Simulation summary

1. Al2GaZn2Cd2Cu3Te8Se2 [C2], H_i defect: r²SCAN, against HSE06's band edges depth of the donor charge transition level from the CBM 0.71 eV, acceptor CTL w.r.t. VBM 0.75 eV, depth of the deepest CTL from the closest band edge 0.71 eV, formation energy of H_i⁺ at the VBM 1.21 eV
2. In2AlAs3 [Cmc21], interstitial H: r²SCAN+rVV10, against HSE06's band edges depth of the donor charge transition level from the CBM 0.46 eV, acceptor CTL w.r.t. VBM 0.79 eV, depth of the deepest CTL from the closest band edge 0.46 eV, formation energy of H_i⁺ at the VBM 1.18 eV
3. Mg3Cu6As4S12 [R3], Ni_Cu defect: r²SCAN, against HSE06's band edges depth of the donor charge transition level from the CBM 1.24 eV, acceptor CTL w.r.t. VBM 1.56 eV, depth of the deepest CTL from the closest band edge 0.57 eV, acceptor-related emission peak energy 1.14 eV, defect capture barrier Eb (classical) 2.98 eV
4. CH [P-3m1], B_C defect: r²SCAN+rVV10, against HSE06's band edges depth of the donor charge transition level from the CBM 4.52 eV, depth of the impurity acceptor level above the top of the valence band 1.72 eV, depth of the deepest CTL from the closest band edge 1.72 eV
5. TiGa2Li2GeO8 [R3], H_i defect: r²SCAN, against HSE06's band edges depth of the donor charge transition level from the CBM 1.23 eV, acceptor CTL w.r.t. VBM 4.38 eV, depth of the deepest CTL from the closest band edge 1.23 eV, formation energy of H_i⁺ at the VBM relative to H2 gas -2.38 eV
6. TlB3O5 [P212121], N on O's site: r²SCAN, against HSE06's band edges depth of the donor charge transition level from the CBM 4.74 eV, depth of the impurity acceptor level above the top of the valence band 2.37 eV, depth of the deepest CTL from the closest band edge 2.37 eV
7. YSc2SbO7 [Cmcm], interstitial O: r²SCAN, against HSE06's band edges depth of the donor charge transition level from the CBM 4.51 eV, acceptor CTL w.r.t. VBM 1.97 eV, depth of the deepest CTL from the closest band edge 1.97 eV
8. BeCu2SiTe4 [Pc], H_i defect: r²SCAN, against HSE06's band edges depth of the donor charge transition level from the CBM 0.97 eV, depth of the deepest CTL from the closest band edge 0.35 eV, acceptor CTL w.r.t. VBM 0.35 eV, formation energy of H_i⁺ at the VBM 1.46 eV
9. luzonite Ga0.75Al0.25As [P-43m], H_i defect: r²SCAN+rVV10, against HSE06's band edges depth of the donor charge transition level from the CBM 0.91 eV, acceptor CTL w.r.t. VBM 0.83 eV, depth of the deepest CTL from the closest band edge 0.83 eV, formation energy of H_i⁺ at the VBM 1.37 eV
10. stannic fluoride (SnF4) [I4/mmm], Ta_Sn defect: r²SCAN+rVV10, against HSE06's band edges depth of the donor charge transition level from the CBM 1.33 eV, depth of the deepest CTL from the closest band edge 1.33 eV
11. La4O4TeF2 [I4/mmm], H_i defect: r²SCAN, against HSE06's band edges depth of the donor charge transition level from the CBM 1.84 eV, acceptor CTL w.r.t. VBM 1.05 eV, depth of the deepest CTL from the closest band edge 1.05 eV, formation energy of H_i⁺ at the VBM 0.69 eV
12. Al3CdSb3Te [Pmm2], H_i defect: r²SCAN, against HSE06's band edges depth of the donor charge transition level from the CBM 0.99 eV, acceptor CTL w.r.t. VBM 0.50 eV, depth of the deepest CTL from the closest band edge 0.50 eV, formation energy of H_i⁺ at the VBM 1.11 eV
13. zircon-type tantalum orthoborate, Cu_i defect: r²SCAN, against HSE06's band edges depth of the donor charge transition level from the CBM 0.57 eV, depth of the deepest CTL from the closest band edge 2.07 eV
14. CdBeTe2 [I-42d], interstitial H: r²SCAN+rVV10, against HSE06's band edges depth of the donor charge transition level from the CBM 1.79 eV, acceptor CTL w.r.t. VBM 0.94 eV, depth of the deepest CTL from the closest band edge 0.94 eV, formation energy of H_i⁺ at the VBM 1.18 eV
15. cubic zirconium tungstate [P2_13], H_i defect: r²SCAN, against HSE06's band edges depth of the donor charge transition level from the CBM 1.06 eV, acceptor CTL w.r.t. VBM 4.29 eV, depth of the deepest CTL from the closest band edge 1.06 eV, formation energy of H_i⁺ at the VBM relative to H2 gas -2.71 eV
16. Cu2BaTe2 [Pnma], H_i defect: r²SCAN, against HSE06's band edges depth of the donor charge transition level from the CBM 0.96 eV, acceptor CTL w.r.t. VBM 0.33 eV, depth of the deepest CTL from the closest band edge 0.33 eV, formation energy of H_i⁺ at the VBM 1.47 eV
17. BiBa3LiTe2 [Cmce], H_i defect: r²SCAN+rVV10, against HSE06's band edges depth of the donor charge transition level from the CBM 0.66 eV, acceptor CTL w.r.t. VBM 0.15 eV, depth of the deepest CTL from the closest band edge 0.15 eV, formation energy of H_i⁺ at the VBM 0.93 eV
18. Be12MgC5N2 [R-3m], H_i defect: r²SCAN+rVV10, against HSE06's band edges depth of the donor charge transition level from the CBM 0.83 eV, acceptor CTL w.r.t. VBM 1.25 eV, depth of the deepest CTL from the closest band edge 0.83 eV, formation energy of H_i⁺ at the VBM 2.11 eV
19. Zn2Ge3O8 [P4_332], V_O defect: r²SCAN, against HSE06's band edges depth of the donor charge transition level from the CBM 1.96 eV, depth of the deepest CTL from the closest band edge 1.96 eV
20. strontium orthogermanate (Sr2GeO4) [I4/mmm], Na_Sr defect: r²SCAN, against HSE06's band edges depth of the donor charge transition level from the CBM 4.04 eV, acceptor CTL w.r.t. VBM 0.84 eV, depth of the deepest CTL from the closest band edge 0.84 eV
21. ZnMgSiO4 [P4_122], Au_i defect: a hydrogen-like model (on r²SCAN's band mass) (remark: a hydrogen-like estimate) depth of the donor charge transition level from the CBM 0.07 eV
22. Zn4Sb2Te3 [P-4m2], H_i defect: r²SCAN+rVV10, against HSE06's band edges depth of the donor charge transition level from the CBM 1.30 eV, acceptor CTL w.r.t. VBM 0.22 eV, depth of the deepest CTL from the closest band edge 0.22 eV, formation energy of H_i⁺ at the VBM 1.30 eV
23. ZnAg2SiTe4 [I-4], H_i defect: r²SCAN, against HSE06's band edges depth of the donor charge transition level from the CBM 0.89 eV, acceptor CTL w.r.t. VBM 0.62 eV, depth of the deepest CTL from the closest band edge 0.62 eV, formation energy of H_i⁺ at the VBM 1.12 eV
24. Sn3Zr3MgO13 [P6_3], H_i defect: r²SCAN, against HSE06's band edges depth of the donor charge transition level from the CBM 0.87 eV, depth of the deepest CTL from the closest band edge 0.87 eV, formation energy of H_i⁺ at the VBM relative to H2 gas -2.71 eV
25. PbDyCuSe3 [Pnma], As on Se's site: r²SCAN, against HSE06's band edges (remark: 4f levels left out) depth of the donor charge transition level from the CBM 1.79 eV, depth of the deepest CTL from the closest band edge 0.29 eV, depth of the impurity acceptor level above the top of the valence band 0.29 eV
26. clinopyroxene magnesium metagermanate, H_i defect: r²SCAN, against HSE06's band edges depth of the donor charge transition level from the CBM 0.64 eV, depth of the deepest CTL from the closest band edge 0.64 eV, formation energy of H_i⁺ at the VBM relative to H2 gas -2.08 eV
27. BeCu2GeS4 [I-42m], H_i defect: r²SCAN+rVV10, against HSE06's band edges depth of the donor charge transition level from the CBM 0.57 eV, acceptor CTL w.r.t. VBM 0.98 eV, depth of the deepest CTL from the closest band edge 0.57 eV, formation energy of H_i⁺ at the VBM 1.19 eV
28. MgBeTe2 [Pna21], Sb on Te's site: r²SCAN+rVV10, against HSE06's band edges depth of the donor charge transition level from the CBM 2.81 eV, acceptor CTL w.r.t. VBM 0.99 eV, depth of the deepest CTL from the closest band edge 0.99 eV, acceptor-related emission peak energy 2.01 eV, defect capture barrier Eb (classical) 3.85 eV
29. rocksalt strontium polonide, H_i defect: r²SCAN, against HSE06's band edges depth of the donor charge transition level from the CBM 1.32 eV, acceptor CTL w.r.t. VBM 0.95 eV, depth of the deepest CTL from the closest band edge 0.95 eV, formation energy of H_i⁺ at the VBM 1.20 eV
30. wurtzite zinc(II) sulfide [P6_3mc], H_i defect: r²SCAN, against HSE06's band edges depth of the donor charge transition level from the CBM 1.29 eV, acceptor CTL w.r.t. VBM 2.15 eV, depth of the deepest CTL from the closest band edge 1.29 eV, formation energy of H_i⁺ at the VBM 0.40 eV
31. diantimony trioxide (Sb2O3) [P2_1/c], Ni_i defect: r²SCAN, against HSE06's band edges depth of the donor charge transition level from the CBM 1.51 eV, acceptor CTL w.r.t. VBM 2.86 eV, depth of the deepest CTL from the closest band edge 1.51 eV
32. SrCa2O3 [I4/mmm], interstitial Ru: r²SCAN, against HSE06's band edges depth of the donor charge transition level from the CBM 2.04 eV, acceptor CTL w.r.t. VBM 3.96 eV, depth of the deepest CTL from the closest band edge 2.27 eV